DFT results

crystal & system & functional & remark & ¹⁷O NMR quadrupolar coupling parameter C_Q [MHz] \\
\hline
amorphous InGaZnO4 generated with a cooling rate of 3 K/ps & O atom (bonded to 2 In, 1 Ga and 1 Zn; 3.77 Å from the defect) at an O vacancy holding one H (charge +1; as H on metal; the missing O was bonded to 1 In, 1 Ga and 2 Zn; nearest metals Zn at 1.7 Å, Zn at 1.8 Å, Ga at 2.1 Å, In at 3.0 Å and Zn at 3.2 Å) & LAK on r²SCAN geometries & such values missed their lab check; a learned potential made the glass; includes a lasting rearrangement of the glass & -1.45 \\